Computed values

rev-vdW-DF2 predicts that the band of the symmetric As-H stretch of AsH2 bonded to Ge (one mode per cell) at the reacting site after the step AsH3(g) → AsH2* + H* (at the two atoms of one dimer (bare Ge and bare Ge)) on Si(001)-2×1 with all other surface sites capped by H (2.4 nm² cell) (remark: the product may have lower forms) has a harmonic vibrational wavenumber ν̃ of 2065 cm^-1.

PBEsol predicts that the band of the antisymmetric C-H stretch of CH3 bonded to C (the higher in wavenumber of 2 such; 2 modes per cell) at the reacting site after the step O-H* + Hf(MeCp)2Me(OMe) → O-Hf(MeCp)2(OMe)* + CH4 on OH-terminated α-cristobalite SiO₂(101) with 4.9 single Si-OH groups per nm² (1.6 nm² cell) (remark: such values missed their lab check in r2SCAN+rVV10; the product may have lower forms) has an intensity-weighted band centre (harmonic) of 3050 cm^-1.